{"compound": "adsorbed dimethylamine on an adsorbate-free TaC(100) surface", "system": "coverage 0.78 × 10¹⁴ cm⁻², molecular state", "method": "rev-vdW-DF2", "shortest N_ads–Ta_surf bond distance [Å]": 2.40}
{"compound": "zinc substituting for silicon near the interface of amorphous SiO2 on amorphous InGaZnO4", "system": "2.3 Å from interface 1 in a-SiO2, coordinated by 4 O", "method": "r2SCAN", "remark": "one site in one model; shallow levels aren't counted; includes a wider rearrangement of the stack", "stable charge state at the VBM of amorphous InGaZnO4 [e]": 1, "equilibrium defect charge in the n-type limit, E_F = E_C of amorphous InGaZnO4 [e]": -1}
{"compound": "hydroxylated monoclinic HfO2(-111), with 2.3 terminal OH and 2.3 bridging OH per nm²", "system": "band of the O-H stretch of hydrogen-bonded OH bonded to two Hf (one mode per cell) at the reacting site after the step O-H* + SiH3(NSi2H6) → O-SiH3* + disilazane, 1.3 nm² cell", "method": "PBEsol", "remark": "such values missed their lab check in r2SCAN+rVV10; the product may have lower forms", "ω_harm [cm⁻¹]": 2793}
{"compound": "cubic-phase TaN (100) surface, bare before adsorption, with 15.6 × 10¹⁴ F atoms/cm² adsorbed", "system": "removal of one surface atom as TaF(g), periodic surface cell, 0.77 nm² in area", "method": "rev-vdW-DF2//r2SCAN+rVV10", "remark": "not checked against measurements; a rebuilt layer, which a real surface needn't reach; an upper bound; r2SCAN+rVV10's magnetism here may be an artefact; the slab may be too thin; the starting surface has a lower form", "ΔE_removal at the most favorable site found, with any ligands drawn from the surface [eV]": 8.00}
{"compound": "the reaction AlCl3* → AlCl2* + Cl* on Al-terminated RuAl(100) precovered with 1.9 dmbd per nm²", "system": "1.61 nm² cell, dmbd: 2,3-dimethylbutadiene", "method": "harmonic transition-state theory on rev-vdW-DF2", "remark": "this method missed its lab check on clean surfaces' barriers; the saddle has no imaginary mode on a rigid slab; the layer rearranges into a higher form than its reference, and a lower one may exist; may be too fast, as any rise to the separated fragments isn't counted", "log10(k_f/s⁻¹) at 200 °C": 1.7, "log10(k_f/s⁻¹) at 300 °C": 3.6, "log10(k_f/s⁻¹) at 400 °C": 5.0, "log₁₀ of the reaction probability per gas-surface collision at 300 °C, without blocking by the layer": 0.0}
{"compound": "Ni(CH2CHCH2)* + H* → Ni* + CH3CHCH2* on Ni(111)", "method": "rev-vdW-DF2", "remark": "this method puts whole depositions too far uphill", "ΔE_rxn (species adsorbed separately) [eV]": 0.36}
{"compound": "ferroelectric o-phase (Pca21) ZrO2 (001) layer between two grounded Ti-terminated TiN (111) contacts", "system": "8 cation planes thick, rock-salt TiN strained to fit the film, abrupt single-domain model, polarization counted from cubic fluorite, with 1/2 O removed and 1/2 F added for each outermost cation at its top interface, polarized toward the top interface", "method": "HSE06 band edges on the r2SCAN+rVV10 line-up", "remark": "this method missed its lab check", "electron Schottky barrier height with polarization pointing away from the interface [eV]": 1.28, "electron barrier height for polarization directed toward the interface [eV]": 1.09, "depth of the valence-band maximum below the electrode Fermi level (P away from the interface) [eV]": 4.29, "p-type SBH (polarization into the interface) [eV]": 4.48}
{"compound": "zinc-blende GeSi", "space_group": "F-43m", "system": "O on Ge's site, ordered model, charge -1, 1 unpaired electron, O relaxed off the site, like an interstitial beside a vacancy", "method": "PBEsol (partly with r2SCAN force constants) + T-matrix", "remark": "not checked against measurements; leaves out scattering by the defect's spin or reorientation; from a small supercell, whose images affect the defect strongly; the real, disordered material conducts heat much less well; rough, as an atom is too loosely held to be harmonic; the force constants are rough", "lowest phonon resonance frequency (sharp or broad resonance) in the scattering phase shifts [THz]": 1.9}
{"compound": "*HfF3 → *HfF2 + *F on the Hf/N-terminated HfN(100) facet", "method": "optB88-vdW//rev-vdW-DF2", "remark": "the same calculation in rev-vdW-DF2 missed its lab check", "activation energy from the adsorbed reactant [eV]": 0.99}
{"compound": "a shorted capacitor of polar (Pca21) Hf0.5Zr0.5O2 (111) between Ru(0001) electrodes", "system": "6 cation planes thick, ordered alloy, hcp Ru strained to fit the film, abrupt single-domain model, polarization counted from cubic fluorite, with Sn in place of all the outermost cations at its top interface, polarized away from the top interface", "method": "r2SCAN+rVV10", "remark": "not checked against measurements; the film became distorted at an interface", "change in electron barrier height at the top interface relative to the stoichiometric interface [eV]": 0.67}
{"compound": "amorphous In-Ga-Zn oxide (In:Ga:Zn = 1:4:1)", "system": "Ga atom (bonded to 5 O; 3.37 Å from the defect) at an O vacancy holding one H (charge -1; as H on metal; the missing O was bonded to 1 In and 2 Ga; nearest metals In at 1.8 Å, Ga at 1.8 Å, Ga at 2.4 Å, Ga at 3.2 Å and Ga at 3.3 Å)", "method": "r2SCAN", "remark": "such values missed their lab check; a learned potential made the glass; metals trap two of the electrons, and in HSE06 such forms are almost never as stable as charge +1; the sign means little, as η is near 1", "nuclear quadrupole coupling constant C_Q of ⁷¹Ga [MHz]": 18.3, "η_Q": 0.93}
{"compound": "a 4-atom Nb cluster on bare β-Si3N4(0001)", "system": "lowest form found, unreacted with the surface", "method": "PBEsol", "remark": "the same calculation in r2SCAN+rVV10 missed its lab check; an atom lies within the surface; the surface is metastable, as it has a lower form", "formation energy per atom with respect to bulk metal [eV]": 0.12}
{"compound": "interstitial H in a non-crystalline In-Sn-Zn mixed oxide (In:Sn:Zn = 4:1:1 by moles of metal)", "system": "realization no. 2 of the 150-atom cell", "method": "DD-PBE0", "remark": "a learned potential made the glass; the activation energy is too high, to judge by measurements on In-Ga-Zn oxides", "percolation threshold energy for long-range hopping above the most stable site, charge state +1 [eV]": 1.18}
{"compound": "adsorbed AlCl3 on NiAl(110) (mixed Al/Ni termination, CH2CHCH2 precoverage 3.2 nm⁻²)", "system": "slab area 0.94 × 10⁻¹⁴ cm² per cell", "method": "RPBE//rev-vdW-DF2", "remark": "the same calculation in rev-vdW-DF2 missed its lab check on clean surfaces", "binding energy to the surface (negative if bound) [eV]": -0.27, "coverage-induced change in adsorption energy from the clean surface (positive if weaker) [eV]": 0.51}
{"compound": "layered hexagonal (held flat) AlN with Be on 16.7% of the cation sites and Ge on 16.7% of the cation sites", "system": "stress-free, one quasi-random Al32Be8Ge8N48 cell", "method": "HSE06 on r2SCAN+rVV10 geometries", "remark": "this method missed its lab check", "calculated band gap (counting any defect levels) [eV]": 3.0}
{"compound": "SiH2Cl2 adsorbed on Si-terminated TaSi2(10-12) precovered with 11.8 Si per nm²", "system": "1.53 nm² cell", "method": "r2SCAN+rVV10//rev-vdW-DF2", "remark": "the same calculation in rev-vdW-DF2 missed its lab check on clean surfaces; an adsorbed state may be short-lived; it binds differently on the clean surface", "coverage-induced change in adsorption energy from the clean surface (positive if weaker) [eV]": 0.43}
{"compound": "zinc-blende GaAs", "space_group": "F-43m", "system": "N on As's site next to interstitial H, net spin 1 μB at charge 0 and 0 μB at charge -1, in a metastable form at charge -1", "method": "DD-r2SCAN", "remark": "one charge would lose its carrier to a band; such values missed their lab check", "vertical photoionisation energy for electron release from charge state -1 [eV]": 0.32, "vertical transition energy for radiative hole capture, initial charge state -1 [eV]": 1.03}
{"compound": "bare molybdenum (110) substrate", "system": "band of the bend of CH bonded to two C and Co (the 2nd highest in wavenumber of 6 such; one mode per cell) at the reacting site after the step CoCp(CO)2 → Co(C5H5)(CO)* + CO*, computational cell 1.1 nm² in area", "method": "rev-vdW-DF2", "remark": "such values missed their lab check in r2SCAN+rVV10; the product may have lower forms", "ω_harm [cm⁻¹]": 1229}
{"compound": "amorphous In-Zn mixed oxide with a molar In-to-Zn ratio of 1:2", "system": "O atom (bonded to 1 In and 2 Zn; 3.01 Å from the defect) at an O vacancy (charge 0; the missing O was bonded to 2 In and 2 Zn; nearest metals In at 1.7 Å, Zn at 2.1 Å, Zn at 2.4 Å, In at 2.6 Å and Zn at 3.2 Å)", "method": "HSE06 on r2SCAN geometries", "remark": "such values missed their lab check; a learned potential made the glass; it may ionize in a larger cell", "NQCC C_Q for ¹⁷O [MHz]": 4.98}
{"compound": "gaseous CdF2", "system": "name: cadmium difluoride", "method": "binary-encounter-Bethe (BEB) theory on G0W0 levels//ωB97X-D3(BJ)", "remark": "not checked against measurements", "total ionization cross section at an incident electron energy of 200 eV [Å²]": 6.33, "total ionization cross section at an incident electron energy of 500 eV [Å²]": 4.23, "total ionization cross section at an incident electron energy of 1000 eV [Å²]": 2.71}
{"compound": "NaCl-type Zn0.67Mg0.33O with Zr on 2.08% of cation sites, compensated by 2.08% cation-site vacancies", "system": "zero pressure, one Zn30Mg16ZrO48 SQS", "method": "r2SCAN+rVV10", "remark": "not checked against measurements", "cell length a [Å]": 4.244}
{"compound": "adsorbate-free Au(111) surface", "system": "ordered monolayer of the amine C8H19N (R-NH2 → RNH2*, R = octyl), coverage 4.58 molecules nm⁻², 1 per surface cell", "method": "rev-vdW-DF2", "remark": "this kind of calculation missed its lab check; such changes were mostly too negative; without the herringbone reconstruction", "work-function modification Δϕ due to the coating [eV]": -2.77}
{"compound": "gaseous AlF3(PMe3)", "system": "name: trifluoro(trimethylphosphine)aluminium", "method": "CCSD(T)//ωB97X-D3(BJ)", "remark": "not checked against measurements", "vertical ionization energy [eV]": 10.84, "adiabatic ionisation potential (AIP) for forming the cation as weakly bound fragments [eV]": 9.10}
{"compound": "elementary step Ir(CO)2* + * → Ir(CO)* + CO* on Ir(100)", "method": "harmonic transition-state theory on rev-vdW-DF2", "remark": "this method missed its lab check on barriers; DFT didn't follow the whole path", "log10(k_f/s⁻¹) at 200 °C": 11.7, "log10(k_f/s⁻¹) at 300 °C": 11.9, "log10(k_f/s⁻¹) at 400 °C": 11.9, "base-10 logarithm of the per-site reverse rate constant in s⁻¹ at 300 °C and unit coverages": 10.0}
{"compound": "hydroxylated α-Al2O3(0001), with 15.3 bridging OH per nm²", "system": "C atom (in C4H12N2Zr; bonded to 3 H and N; one of 4 alike) of the adsorbed product of the step O-H* + O-Zr(NMe2)3* → (O)2Zr(NMe2)2* + HNMe2 (earlier: Zr(NMe2)4 binds at O-H and loses NMe2 as HNMe2), coverage 0.73 per nm²", "method": "HSE06 ΔSCF on r2SCAN+rVV10 geometries", "remark": "not checked against measurements; the product may have lower forms", "C 1s XPS binding-energy shift referenced to the 8-atom mean for C bonded to 3 H and N in gaseous Zr[N(CH3)2]4 [eV]": -1.12}
{"compound": "conversion of adsorbed CH3OH to adsorbed CH2OH plus adsorbed hydrogen on Ru(10-15) covered beforehand by 1.2 DMBD per nm²", "system": "1.69 nm² cell, dmbd: 2,3-dimethylbutadiene", "method": "harmonic transition-state theory on rev-vdW-DF2", "remark": "this method missed its lab check on clean surfaces' barriers", "log10(k_f/s⁻¹) at 200 °C": 9.5, "log10(k_f/s⁻¹) at 300 °C": 9.9, "log10(k_f/s⁻¹) at 400 °C": 10.2, "base-10 logarithm of the per-site reverse rate constant in s⁻¹ at 300 °C and unit coverages": 4.9}
{"compound": "W(110) + 0.5 ML O (3-fold hollow, 2×1)", "system": "recoil ejection of O from the surface, O recoil of 8.207 eV, one trajectory, polar 25° from the outward normal, azimuth random among open directions, O outermost with 3 bonds to surface W atoms, 1.13 nm² cell, 0 K", "method": "r2SCAN molecular dynamics", "upward displacement of the O atom at 6.62 fs [Å]": 0.56, "upward displacement of the O atom at 13.71 fs [Å]": 1.03, "upward displacement of the O atom at 25.24 fs [Å]": 1.54, "upward displacement of the O atom at 40.36 fs [Å]": 2.01, "upward displacement of the O atom at 61.8 fs [Å]": 2.51, "upward displacement of the O atom at 88.57 fs [Å]": 3.05}
{"compound": "amorphous InGaZnO4 (bare surface)", "system": "one impact of a neutral 25 eV Cl atom, normally incident, aimed 0.86 Å from O at depth 2.0 Å and 1.02 Å from Zn at depth 2.0 Å, substrate temperature 0 K, depths relative to the highest substrate atom, negative above it", "method": "r2SCAN molecular dynamics", "remark": "one trajectory, not a mean; a learned potential made the glass", "projectile–nearest-atom separation at 0.8 fs [Å]": 3.84, "projectile–nearest-atom separation at 6.1 fs [Å]": 3.23, "projectile–nearest-atom separation at 11.5 fs [Å]": 2.63, "projectile–nearest-atom separation at 16.8 fs [Å]": 2.06, "projectile–nearest-atom separation at 22.5 fs [Å]": 1.59, "projectile–nearest-atom separation at 25.6 fs [Å]": 1.45}
{"compound": "wurtzite-phase Al0.67Sc0.33N (0001) layer between two grounded Ti-terminated TiN (111) contacts", "system": "film 8 cation planes thick, ordered alloy, zigzag chains of the rarer cation, NaCl-structure TiN coherently strained to the film, abrupt single-domain model, Pt-substituted first metal plane of the top electrode, P toward the top interface", "method": "RPBE on r2SCAN+rVV10 geometries", "remark": "the same calculation in HSE06 missed its lab check; the electrode is strained by up to 5.6%; an electrode reconstructed", "electron Schottky barrier height with polarization pointing away from the interface [eV]": 0.59, "electron barrier height for polarization directed toward the interface [eV]": 2.09, "depth of the valence-band maximum below the electrode Fermi level (P away from the interface) [eV]": 2.44, "p-type SBH (polarization into the interface) [eV]": 0.94}
{"compound": "α-cristobalite SiO2(101) surface with 4.9 single silanol groups per nm²", "system": "band of the Si-O stretch of OH bonded to Si (mixed with the motion of the slab's own bonds; the higher in wavenumber of 2 such; 2 modes per cell) at the reacting site after the step O-SiMe3* + SiH2Cl2 → O-SiH2Cl* + SiMe3Cl (earlier: SiMe3(NMe2) binds at O-H and loses NMe2 as HNMe2), computational cell 1.6 nm² in area", "method": "PBEsol", "remark": "not checked against measurements; the product may have lower forms", "IR intensity per cell with the field normal to the surface [km/mol]": 21}
{"compound": "H in-diffusion at the ferromagnetic Co(0001) surface", "system": "H adlayer of 14.7 atoms nm⁻² (7 per cell), least tightly bound atom moving from its most stable site up to 2.15 Å deep into the most stable site between 2.15 and 4.3 Å deep, others staying on the surface, no tunneling", "method": "rev-vdW-DF2 + harmonic transition-state theory", "remark": "not checked against measurements", "log10 of the rate coefficient in 1/s at 200 °C": 6.7, "log10 of the rate coefficient in 1/s at 300 °C": 7.8, "log10 of the rate coefficient in 1/s at 400 °C": 8.6}
{"compound": "Ni72Al18N10 (amorphous)", "system": "MQ structure, ferromagnetic initial magnetization", "method": "PBEsol", "remark": "a learned potential made the glass", "minimum N–N pair distance r_min [Å]": 2.81, "minimum N–Al pair distance r_min [Å]": 1.88, "minimum N–Ni pair distance r_min [Å]": 1.77, "minimum Al–Al pair distance r_min [Å]": 2.58, "minimum Al–Ni pair distance r_min [Å]": 2.23, "minimum Ni–Ni pair distance r_min [Å]": 2.25}